Computed values

With r²SCAN+D3(BJ), we obtain for ordered GeS0.5Se1.5 (Pmn2_1, no. 31) a volume of 22.1 Å³ per atom.

With PET-OMat-S (machine-learned potential), we obtain for In2Ag2SeS3 (Pm, no. 6) a formation energy of -0.38 eV per atom.

With HSE06+D3, we obtain for Al2Ca2S2Se3 (P-3m1, no. 164) a calculated band gap of 2.12 eV.

With GGA-PBEsol, we obtain for NiSn4 (I4/mmm) (+1.2% biaxial strain in the (001) plane) a density of states within about 0.2 eV of the Fermi level of 0.504 states/eV per atom, an energy relative to the unstrained cell of 3.053 meV/atom and a mean in-plane stress, positive in tension of 1.670 GPa.

Calculations on Mo2Sc4AsTe (Cmmm, no. 65) with HISS yield a density of states within about 0.2 eV of the Fermi level of 0.851 states/eV per atom.

With TASK, we obtain for GeSiC2 (R3m) (on the lattice of TiSiC2) a calculated band gap of 1.97 eV.

With HSE06, we obtain for GaNiMg (I4mm, no. 107) a density of states within about 0.2 eV of the Fermi level of 0.265 states/eV per atom, a mean Fermi velocity of 8.649 10⁵ m/s, a shear modulus (Hill average) of 51.55 GPa, a Young's modulus (Hill average) of 128.2 GPa, an elastic constant C11 of 137.2 GPa and an elastic constant C12 of 76.37 GPa.

Calculations on AlAgMg2Ba (I4mm, no. 107) with GGA-PBEsol (remark: without LO-TO splitting) yield a highest zone-center phonon of 247 cm⁻¹.

Calculations on GaAu2BaGe (I-4m2, no. 119) (under biaxial strain of -2.25% in the (110) plane) with GGA-PBEsol yield a calculated band gap of 0.00 eV.

With MACE-MPA-0 (machine-learned potential), we obtain for Ru3W5 (Pm, no. 6) a lowest optical phonon at the zone centre (negative if imaginary) of 25.56 cm⁻¹.

With PET-MAD-S 1.6 (machine-learned potential), we obtain for ordered Hf0.2Zr0.8 (Immm, no. 71) (under biaxial strain of -2% in the (010) plane) a volume of 22.4 Å³ per atom.

Calculations on ZnHg2Se2Te (I-4m2, no. 119) with LMBJ yield an electron effective mass of 0.07 electron masses.

Calculations on NaK3Rb2Cs2S4 (Fmm2, no. 42) with GGA-PBEsol yield a static dielectric constant of 10.6.

Calculations on LiZrPdGa (F-43m) with mTASK yield a hole mass (harmonic mean over directions) of 0.570 m_e.

Calculations on MoW7 (P4/mmm) with r²SCAN yield a phonon-limited resistivity at 300 K of 5.7 μΩ cm.

With r²SCAN, we obtain for Cu2LiSbS4 (I-42m, no. 121) (with the lattice vectors of LiCu2BiS4) a lowest optical phonon at the zone centre (negative if imaginary) of 78.25 cm⁻¹.